Calculations on an O atom (neighbours Ga at 1.88 Å (which has 5 O), Zn at 1.90 Å (4 O), In at 2.27 Å (5 O), Zn at 2.28 Å (5 O)) in a-InGaZnO (In:Ga:Zn = 2:3:1) (undefected host, quenched structure no. 1) with HSE06 ΔSCF on r2SCAN geometries (remark: not checked against measurements; a learned potential made the glass) yield a core-level O 1s binding-energy shift (relative to its element's mean in the defect-free film) of -0.10 eV.

Calculations on the reaction SiH2* → SiH* + H* (decomposition of an adsorbed fragment; the group's H moves to a surface Si atom that is two bonds from its site) bridging the two atoms of one dimer (Si and Si) on otherwise clean Si(001)-2×1 under +1.5% in-plane strain (periodic surface cell, 2.44 nm²) with rev-vdW-DF2//r2SCAN+rVV10 (remark: not checked against measurements; the path was followed in a higher electronic state) yield a reaction energy of 0.14 eV.

Calculations on the reaction C3H7O* + H* → iPrOH at a full inhibitor layer of isopropanol (bound by iPrOH + OH* → C3H7O* + H2O; 5.0 per nm²) on a-HfO₂ (6.7 OH/nm²) (simulation cell cross-section 1.19 nm²) with transition-state theory on optB88-vdW//r2SCAN+rVV10 (remark: r2SCAN+rVV10 missed its lab check on layers' densities and losses; one patch of a glass that a learned potential made) yield a Arrhenius activation energy of the forward reaction (250 °C) of 0.40 eV, a log10 of the rate constant of the forward reaction in s⁻¹ (250 °C) of 9.4, a log10 of the reverse rate constant in s⁻¹ (250 °C) of 9.8, a Arrhenius activation energy of desorption of the gaseous product (250 °C) of 0.95 eV and a log10 of the rate constant of desorption of the gaseous product in s⁻¹ (250 °C) of 8.5.

Calculations on La–Si co-doped polar o-phase Hf₀.₅Zr₀.₅O₂ (Pca2_1) with La on 12.5% and Si on 6.25% of cation sites, compensated by vacancies on 3.12% of O sites (zero stress, one Hf₁₃Zr₁₃La₄Si₂O₆₂ special quasirandom structure (SQS)) with DFT (LDA) (remark: not checked against measurements) yield a Hill bulk modulus of 165 GPa and a Hill shear modulus of 64 GPa.

With r2SCAN+rVV10, we obtain for the reaction O-H* + SiMe3(OEt) → O-SiMe2(OEt)* + CH4 (first ligand exchange) on a-SiO₂ with 4.1 OH/nm² (periodic surface cell, 1.45 nm²) (remark: one patch of a glass that a learned potential made; the saddle covers only part of the step) a zero-point correction to the activation barrier (from the adsorbed state) of -0.08 eV and a zero-point correction to the transition-state energy (relative to the separated reactants) of -0.08 eV.

Calculations on an In atom (bonded to 6 O; to 5 O without the defect; 2.51 Å from the defect) at interstitial H (charge -1; as a hydroxyl; nearest metals Ga at 2.4 Å, In at 2.5 Å, In at 2.7 Å, In at 2.9 Å and In at 3.1 Å) in amorphous form of InGaZnO₄ with HSE06 on r2SCAN geometries (remark: such values missed their lab check, which had only other elements; a learned potential made the glass; metals trap two of the electrons, and in HSE06 such forms are almost never as stable as charge +1; includes a lasting rearrangement of the glass) yield a quadrupole coupling C_Q of ¹¹⁵In of 269 MHz.

With HSE06 on r2SCAN+rVV10 geometries, we obtain for a slab model of the orthorhombic Pca21 ZrO₂ (111) surface (free-standing, 2 cation layers) (polar c axis, bare surfaces) (remark: not checked against measurements) an energy of the crystal that it was cut from relative to the bulk monoclinic (P21/c) phase of 62.7 meV per cation and a vacuum level at the polarization's positive face minus that at its negative face of -0.38 eV.

Calculations on the band of the antisymmetric C-H stretch of CH3 bonded to N (the higher in wavenumber of 2 such; 7 modes per cell) at the reacting site after the step Hf(NMe2)4 → Hf(NMe2)3* + NMe2* on clean Ru(0001) surface (supercell cross-section 1.0 nm²) with r2SCAN+rVV10 (remark: the product may have lower forms) yield a mean length of the stretching bonds of 1.098 Å and a Cartesian force constant between the bond's two atoms (along the bond) of 28.3 eV/Å².

With rev-vdW-DF2, we obtain for the reaction AlCpCl2* → AlCl2* + (Cp)* on Al-terminated RuAl(100) (remark: the saddle has no imaginary mode on a rigid slab; close to its periodic image, so may depend on the cell's size; the saddle is mainly another motion than the bond's breaking) a Al-C distance in the transition state (breaking bond) of 3.03 Å, a net Bader charge on the adsorbate in the transition state of -2.02 e and a zero-point correction to the forward barrier of -0.07 eV.

Calculations on Mn substituting for Al at the (211) twin boundary in θ-CuAl₂ (on an Al site at a distance of 1.3 Å from the grain boundary plane, 1 solute atom per 0.74 nm² of boundary) with DFT (r2SCAN) (remark: not checked against measurements) yield a segregation energy from a substitutional site in bulk CuAl2 (negative if bound) of -0.17 eV.

With ωB97M-V//ωB97X-D3(BJ), we obtain for the gas-phase dissociation Me2CO⁺ → CH3CO + CH3⁺ (parent molecule: acetone) (remark: not checked against measurements) a dissociation energy at 0 K of 3.79 eV.

With r2SCAN-D4//ωB97X-D3(BJ), we obtain for the gas-phase dissociation CH2Br2 → CHBr2 + H (remark: not checked against measurements) a bond dissociation energy at 0 K of 3.89 eV.

With RPBE + defect scattering theory, we obtain for a Cuᵢ center in orthorhombic Cu₃Al (Pmmn) (with b the longer of the a and b axes) (remark: not checked against measurements; may not be converged with the cell's size; a host atom left its site as it relaxed; another form has nearly the same energy) a residual resistivity in the dilute limit (averaged over directions) of 5.43 μΩ cm per at.%.

Calculations on a Sb(N) center in beta-silicon nitride (P6₃/m) (q = -3, S = 1/2, 3-fold coordinated N site with a mean Si–N distance of 1.74 Å, approximate C1 symmetry) with r2SCAN on HSE06 geometries (remark: this charge is never the stable one) yield a net spin on all the N atoms of 0.33 electrons, a net spin on all the Sb atoms of 0.25 electrons and a net spin on all the Si atoms of 0.42 electrons.

Calculations on polar orthorhombic ZrO₂ (space group Pca2_1) with 6.25% of the cations replaced by La and 6.25% by Nb (ε_biax = +2%, (001) film, one Zr₂₈La₂Nb₂O₆₄ SQS, monodomain, axes: 1 long, 3 along P (P = 0 in fluorite)) with r2SCAN+rVV10 (remark: not checked against measurements) yield a piezoelectric constant e33 of -2.68 C/m², a piezoelectric constant e31 of -3.97 C/m², a piezoelectric constant e32 of -2.57 C/m², a piezoelectric constant e15 of -0.65 C/m² and a piezoelectric constant e24 of 0.57 C/m².

With r2SCAN+rVV10 with HSE06 band edges, we obtain for a Zn(Sb) center in orthorhombic antimony selenide (Wyckoff position 4c, coordinated by 6 Se at an average distance of 2.95 Å) (remark: this method missed its lab check) a highest stable charge of 1 e and a lowest stable charge of -1 e.

With transition-state theory on rev-vdW-DF2, we obtain for a single carbon adatom on bare TiN(111) ending in Ti (remark: the same calculation in r2SCAN+rVV10 missed its lab check on barriers; the program warned about an electronic state) a rate per path of hopping in the easiest direction (25 °C) of 0.00021 s⁻¹, a rate per path of hopping in the easiest direction (100 °C) of 0.48 s⁻¹, a rate per path of hopping in the easiest direction (250 °C) of 3300 s⁻¹ and a rate per path of hopping in the easiest direction (400 °C) of 440000 s⁻¹.

With PBE0-D3(BJ), we obtain for the gas-phase reaction BCl2(NSi2H6) → BCl2 + NSi2H6 (NSi2H6: disilylamido) (remark: not checked against measurements) a bond dissociation enthalpy at 298 K of 551.5 kJ/mol and a reaction entropy at 298 K and 1 bar of 209 J/(mol K).

Calculations on the initial uptake of (cyclopentadienyl)tris(dimethylamido)hafnium after the inhibitor (dimethylamino)trimethylsilane (100 Pa; a layer with a one-molecule gap in each cell wherever it stays) on Cu(111) (clean) vs. a-HfO₂ (6.7 OH nm⁻²) (precursor supplied at 10 Pa) with transition-state theory on optB88-vdW//r2SCAN+rVV10 (no better than guessing on published processes) (remark: r2SCAN+rVV10 missed its lab check on sticking probabilities; first steps on ideal surfaces, not a film's selectivity; one patch of a glass that a learned potential made; the limits are for a further step that takes 1 s or no time; this approach missed its lab check on selectivity; uptake on Cu(111) may be too high; uptake on HfO2 is rough) yield a lower limit of log10 of the uptake rate on Cu(111) over that on HfO2 (150 °C) of -0.1 and a upper limit of log10 of the uptake rate on Cu(111) over that on HfO2 (150 °C) of 4.1.

Calculations on the gas-phase dissociative electron attachment e⁻ + GeCl2(OMe) → GeCl2⁻ + OCH3 with B2GP-PLYP-D3(BJ)//ωB97X-D3(BJ) (remark: not checked against measurements) yield a thermochemical threshold energy at 0 K of 0.32 eV.

Calculations on ZnO (wurtzite), Mg content 50% of cation sites (film orientation (0001), +2% biaxial strain, single quasi-random Zn₂₄Mg₂₄O₄₈ supercell, mono-domain) with DFT (r2SCAN) (remark: not checked against measurements) yield a piezoelectric constant e33 of 1.97 C/m², a piezoelectric constant e31 of -0.58 C/m², a piezoelectric constant e15 of -0.35 C/m² and a piezoelectric constant e31,f of a clamped film of -2.13 C/m².

With r2SCAN-D4//PBE0-D3(BJ), we obtain for the gas-phase reaction InMe3(C2H4) → InMe3 + C2H4 (remark: this method missed its lab check; a ligand is only loosely held) a bond dissociation enthalpy at 298 K of 28.8 kJ/mol.

With rev-vdW-DF2, we obtain for 1-dimethylamino-2-propanol adsorbed on bare Cu(111) (coverage 1.14 per nm², intact) (remark: the same calculation in r2SCAN+rVV10 missed its lab check) an adsorption energy (negative if bound) of -0.78 eV.

Calculations on the reaction Mo(OH)Cl4* → MoOCl4* + H* on Si-terminated hexagonal MoSi2(10-11) with rev-vdW-DF2 (remark: this method missed its lab check; the surface itself rearranges) yield an activation barrier from the adsorbed reactant of 0.89 eV.

Calculations on the aqueous conversion of [Cu(NO2)(H2O)3] (roughly tetrahedral, singlet, ligand bound by 1 N) to [Cu(NO2)(H2O)2] (T-shaped, singlet, ligand bound by 1 N) (balanced by liquid water; ligand, in any protonation state: nitrite) with LC-ωPBE-D3(BJ)/SMD//B3LYP-D4 with no outer waters (remark: not checked against measurements) yield a standard Gibbs energy change at 25 °C of -4.3 kJ/mol.

With harmonic transition-state theory on rev-vdW-DF2, we obtain for the reaction BC* → B* + C* on Al/Sc-terminated Al3Sc(111) (remark: this method missed its lab check on barriers) a log10 of the forward rate constant in s⁻¹ (200 °C) of 2.4, a log10 of the forward rate constant in s⁻¹ (300 °C) of 4.2 and a log10 of the forward rate constant in s⁻¹ (400 °C) of 5.5.

With PBEsol on r2SCAN geometries, we obtain for vacancy-assisted Mo migration in cubic nickel monoaluminide (NiAl) (Pm-3m) (occupying the Ni lattice site, associated with a missing Ni atom) (remark: not checked against measurements; an upper bound; activation energies built on it missed their lab check) a migration barrier (in all three dimensions) of 2.67 eV and a top of the highest hop in which the guest moves (above the lowest guest-vacancy pair) of 2.53 eV.

Calculations on a B(Si) center in beta-silicon carbide (1×10²⁰ cm⁻³ of defects in the -1 charge state, neglecting phonon-carrier scattering) with PBEsol (partly with r2SCAN force constants) + T-matrix and Boltzmann transport (remark: the same calculation in r2SCAN missed its lab check on dopants that give free carriers; the defect's scattering is probably a little low) yield a mean phonon-defect scattering rate (2 THz) of 0.030 ns⁻¹, a mean phonon-defect scattering rate (3 THz) of 0.16 ns⁻¹, a mean phonon-defect scattering rate (4 THz) of 0.53 ns⁻¹, a mean phonon-defect scattering rate (6 THz) of 3.0 ns⁻¹, a mean phonon-defect scattering rate (8 THz) of 16 ns⁻¹ and a mean phonon-defect scattering rate (12 THz) of 92 ns⁻¹.

With RPBE//rev-vdW-DF2, we obtain for C₂H₅_ads → C₂H₄_ads + H_ads on silicon-terminated NiSi₂(111) an activation barrier from the adsorbed reactant of 1.77 eV.

Calculations on the gas-phase dissociative ionization e⁻ + NiOF → NiF + O⁺ + 2 e⁻ with PBE0-D3(BJ)//ωB97X-D3(BJ) (remark: not checked against measurements) yield a thermochemical threshold energy at 0 K of 17.80 eV.

With RPBE//rev-vdW-DF2, we obtain for *CHCHCHCHCH → *CHCHCHCHC + *H over W(110) (remark: not checked against measurements) a reaction energy (each species adsorbed separately) of -0.68 eV.

With B2GP-PLYP-D3(BJ)//ωB97X-D3(BJ), we obtain for the gas-phase dissociative ionization e⁻ + Si(NEt2)(OMe)3 → Si(OMe)3 + NEt2⁺ (rearranged) + 2 e⁻ (remark: not checked against measurements) a thermochemical threshold energy at 0 K of 9.41 eV.